First-principles data

At the DFT-r2SCAN level, an O atom (bonded to 2 In, 1 Ga and 1 Zn; 3.21 Å from the defect) at an O vacancy (charge 0; the missing O was bonded to 1 In, 1 Ga and 1 Zn; nearest metals In at 1.8 Å, Zn at 1.9 Å, Ga at 2.3 Å, In at 2.9 Å and In at 3.5 Å) in InGaZnO4 with an amorphous structure (remark: not checked against measurements; a learned potential made the glass; with the core hole its sign may differ) shows an initial-state O 1s binding-energy shift (relative to its element's mean in the defect-free film) of 0.37 eV and an initial-state O 1s binding-energy shift (relative to the same atom without the defect) of -0.18 eV.